Crystal	Space group	Case	Functional	Remark	Result
gas-phase reaction Al(hfac)I2 → Al(hfac)I + I	-	hfac: hexafluoroacetylacetonate	RPBE//PBE0-D3(BJ)	not checked against measurements	reaction enthalpy at 298 K 252.8 kJ/mol
amorphous gallium zinc oxide (Ga:Zn = 2:1 in atomic ratio) with interstitial oxygen	-	site giving a peroxo group in the 0 state, bound through one O to two Ga at 1.85 and 1.97 Å and through the other to Zn at 2.03 Å and Ga at 2.13 Å	HISS	a learned potential made the glass; not checked against measurements, and a related check on crystals missed; one site in one model	transition level below conduction band (0/-2) 1.84 eV; transition level above valence band (0/-2) 1.96 eV
SiI2 adsorbed on Si-terminated Mo5Si3(110)	-	-	RPBE//rev-vdW-DF2	the same calculation in rev-vdW-DF2 missed its lab check	adsorption energy (negative if bound) -1.84 eV; formation energy (against HI(g), SiH4(g) and H2(g)) -1.86 eV
TiSi2	Cmcm, #63	O substituting for Si in an off-center position, Si 4c site with nearest-neighbor Si at 2.38 Å	r2SCAN + defect scattering theory	not checked against measurements	residual resistivity in the dilute limit (averaged over directions) 38.7 μΩ cm per at.%; residual resistivity in the dilute limit (along a) 28.2 μΩ cm per at.%; residual resistivity in the dilute limit (along b) 64.5 μΩ cm per at.%; residual resistivity in the dilute limit (along c) 23.6 μΩ cm per at.%
S atom elimination from WSCl upon gas-phase electron capture to leave the WCl⁻ anion	-	-	B2GP-PLYP-D3(BJ)//ωB97X-D3(BJ)	not checked against measurements	thermochemical threshold energy at 0 K 4.17 eV
cyclo[CH(SiCl3)CHCHCHCH]* → cyclo[CH(SiCl2)CHCHCHCH]* + Cl* on Si-terminated IrSi(011) (b < a < c)	-	-	r2SCAN+rVV10//rev-vdW-DF2	not checked against measurements	reaction energy (each species adsorbed separately) -1.88 eV
Si36N22C28H54 model of a-SiCN:H at 39 at% H	-	reaction Si-CH3 + H2O → Si-OH + CH4 of one molecule with one Si-CH3 bond, after reaction at a single typical site (originally: bond length 1.86 Å, attacked Si with 2 N and 2 C neighbors, departing C with 3 H and 1 Si at 110°, 110° and 113° to the bond)	r2SCAN+rVV10	the glass is a bond-switching model	Bader charge of the attacked Si 3.07 e; Bader charge of the molecule's O -1.45 e
isolated Ru⁰–In⁰ atom pair	-	collision: head-on, energy: CM frame, electronic state: lowest found	scalar-relativistic Hartree-Fock	not checked against measurements	distance of closest approach (at 1 eV) 2.281 Å; distance of closest approach (at 3 eV) 2.072 Å; distance of closest approach (at 10 eV) 1.792 Å; distance of closest approach (at 30 eV) 1.523 Å; distance of closest approach (at 100 eV) 1.213 Å; distance of closest approach (at 300 eV) 0.946 Å
β-Ga2O3	C2/m	N on O's site, on the O site with 3 Ga neighbours at a mean 1.87 Å, net spin 1 μB at charge 0 and 0 μB at charge -1, in a metastable form at charge -1	HSE	such barriers missed their lab check, and real ones can be far lower	classical capture barrier from the configuration-coordinate curves (electron capture at charge 0) 0.00 eV; Marcus capture barrier (electron capture at charge 0) 0.00 eV
InGaZnO4 in a low-density amorphous state at 5.24 g/cm³	-	In atom (bonded to 6 O at 2.05 to 2.56 Å), defect-free, melt-quenched sample 5	r2SCAN with semicore states	such values missed their lab check, which had only other elements; a learned potential made the glass	quadrupole coupling C_Q of ¹¹⁵In -262 MHz
the first transition state in the aqueous cleavage of the Si-Cl bond of Si(OH)3-Cl by HF2⁻	-	3 further explicit waters, etchant at 1 mol/L, associative path; at this point: Si-F forms and H transfer	B3LYP-D4/C-PCM	-	Si-Cl distance (bond to the leaving group) 2.181 Å; magnitude of the imaginary frequency 187 cm-1; Si-F distance (forming bond) 2.121 Å; angle between the forming bond and the bond to the leaving group 174 degrees
gaseous WO2	-	-	r2SCAN-D4//ωB97X-D3(BJ)	spin-contaminated	energy of the triplet relative to the singlet 6.9 kJ/mol
aqueous reaction H3PO4 + Sn(OH)2(CH3)(OSn(OH)2(CH3)) → Sn(OH)3(CH3) + Sn(OH)2(CH3)(OP(O)(OH)2)	-	in pure water, 1 M undissociated molecules, continuum solvation only	DLPNO-CCSD(T)/CBS//B3LYP-D4 plus ωB97M-V/SMD solvation	checked against only a few measurements	Gibbs energy of reaction at 25 °C -24.6 kJ/mol
Al2O3 (amorphous, 7.2 surface OH per nm²)	-	surface O atom (bonded to H, and to Si of the adsorbate; donating an H bond to O; 0.1 Å below the adsorbate-free surface's top heavy atom) beside reacted SiBr4 (split into Br3HOSi (with OH from the slab, with no bond to the surface) and Br (on Al)), adsorbed at a surface density of 0.90 × 10¹⁴ per cm²	r2SCAN on r2SCAN+rVV10 geometries	one small patch, and a learned potential made the glass; the surface is metastable, as it has a lower form; other products may be lower	Bader charge of O (ground state) -1.50 e; Bader charge of O (with the core hole, counting its charge) -0.88 e
hydrolysis of the Si–N bond in the SiBN cluster model Si(OH)3-NHBH2 by H2O in aqueous solution	-	neat H₂O, associative path, 3 added explicit H₂O	B3LYP-D4/C-PCM	this method missed its lab check; ωB97M-V's Si-N barriers are far below those from measured etch rates	Gibbs energy rise at 25 °C (between the two points that set ωB97M-V's barrier) 116.1 kJ/mol
solid Ga(C5H11N)Cl3 (C5H11N has SMILES C1CCNCC1)	-	molecular crystal, space group P-1, 2 formula units per primitive cell	rev-vdW-DF2	this method missed its lab check on differences between like compounds; melting and decomposition are ignored; this method overstates metal-organics' vapor pressures, on average over tenfold; this functional's sublimation energies depend on the pseudopotentials	log10 of the vapor pressure in Pa (25 °C) -4.3; log10 of the vapor pressure in Pa (125 °C) 0.6; log10 of the vapor pressure in Pa (175 °C) 2.2; log10 of the vapor pressure in Pa (225 °C) 3.5; sublimation temperature at a vapor pressure of 1 Torr 445 K
MoSi2	I4/mmm	Co on Mo's site	RPBE	not checked against measurements; it's magnetic in only some functionals	formation energy relative to that of Co's most stable site (extreme Mo-rich limit, where a native defect costs no energy) 3.20 eV; formation energy relative to that of Co's most stable site (extreme Si-rich limit, where a native defect costs no energy) 0.00 eV; formation energy relative to that of Co's most stable site (chemical potentials midway between their two extremes) 0.00 eV
amorphous 1:2:1 indium-gallium-zinc oxide	-	36 Ga atoms, defect-free, melt-quenched sample 4	r²SCAN	such values missed their lab check; a learned potential made the glass	mean size of the quadrupole coupling C_Q of ⁷¹Ga (over all) 16.0 MHz; mean size of the quadrupole coupling C_Q of ⁷¹Ga (over the 25 bonded to 4 O) 16.1 MHz; mean size of the quadrupole coupling C_Q of ⁷¹Ga (over the 11 bonded to 5 O) 15.9 MHz
TiBr4 adsorbed on Si(100)-(2×1), with one OH and one H on each dimer, and every OH on the same side of the row	-	coverage 0.85 per nm², intact	r2SCAN+rVV10	-	deformation energy of the surface 0.22 eV; deformation energy of the adsorbate 0.56 eV; interaction energy of the deformed adsorbate and surface -1.64 eV; nonlocal dispersion term of the adsorption energy -0.45 eV; zero-point energy change on adsorption 0.01 eV; highest harmonic wavenumber of the adsorbate 368 cm-1
amorphous indium zinc oxide with an atomic In:Zn ratio of 1:5	-	interstitial H (charge -1; with two electrons trapped on metals)	r²SCAN	not checked against measurements; a learned potential made the glass; without the cell's charged background, about 0.2 eV higher per unit of positive charge; with the core hole its sign may differ; most sites may ionize in a larger cell; some sites include a lasting rearrangement of the glass; most sites are probably less stable than at charge +1	initial-state O 1s binding-energy shift (averaged over the O other than a hydroxyl's within 4 Å of the defect, relative to the same atoms without it, mean over 8 sites) -0.06 eV; initial-state O 1s binding-energy shift (averaged over the O other than a hydroxyl's within 4 Å of the defect, relative to the same atoms without it, lowest of 8 sites) -0.16 eV; initial-state O 1s binding-energy shift (averaged over the O other than a hydroxyl's within 4 Å of the defect, relative to the same atoms without it, highest of 8 sites) 0.04 eV
reaction W((CH3)3CN)2* → W(CH3C(CH2)(CH3)N)((CH3)3CN)* + H* on W(110)	-	-	rev-vdW-DF2	-	C-H distance in the transition state (breaking bond) 1.41 Å; magnitude of the transition state's imaginary frequency (rigid slab) 1014 cm-1; net Bader charge on the adsorbate in the transition state -1.91 e; zero-point correction to the forward barrier -0.20 eV
dissociation of adsorbed OH into adsorbed H and O on Ru(0001) with 5.9 preadsorbed I atoms per nm²	-	slab area 1.02 × 10⁻¹⁴ cm² per cell	rev-vdW-DF2	-	O-H distance in the transition state (breaking bond) 1.30 Å; magnitude of the transition state's imaginary frequency (rigid slab) 1394 cm-1; net Bader charge on the adsorbate in the transition state -0.68 e; zero-point correction to the forward barrier -0.16 eV
gaseous AlMe(tBu)	-	name: (tert-butyl)(methyl)aluminium	binary-encounter-Bethe (BEB) theory on Hartree-Fock orbitals with an ωB97M-V threshold	not checked against measurements	total electron-impact ionization cross section at 50 eV 16.9 Å²; total electron-impact ionization cross section at 70 eV 17.5 Å²; total electron-impact ionization cross section at 100 eV 16.7 Å²; total electron-impact ionization cross section at 200 eV 12.8 Å²; total electron-impact ionization cross section at 500 eV 7.35 Å²; total electron-impact ionization cross section at 1000 eV 4.41 Å²
(H2)_i in a-InGaO (In:Ga = 2:1)	-	-	r²SCAN	a learned potential made the glass; not checked against measurements	standard deviation over sites beside voids of the lowest single-hop barrier (charge 0, from H2 to one H on metal and a hydroxyl) 0.27 eV; standard deviation over sites beside voids of the lowest single-hop barrier (charge 0, H2 moves to another place) 0.36 eV